formula; case; theory; remark; fraction of the mode's kinetic energy on one P atom 2.71 Å from the defect P atom; kinetic energy distribution (KED) fraction for the P atom in the defect; largest single-atom fractional contribution to the kinetic energy of the mode among 3 nearby indium atoms; fractional contribution of a nearby indium atom to the kinetic energy of the mode (2nd highest of 3 such contributions); mode kinetic energy fraction on the 3rd-largest contributor of 3 nearby In atoms; fraction of the mode's kinetic energy on one P atom 2.28 Å from the defect P (larger fraction of 2 such atoms)
zincblende InP; complex formed by Be substituting for In and a P-on-In antisite defect, charge 0, Cs symmetry, local vibrational mode: the 12th highest of 13 found about its light atoms, in a phonon gap; r2SCAN; further local modes may be missing; 0.36; 0.12; 0.10; 0.09; 0.08; 0.06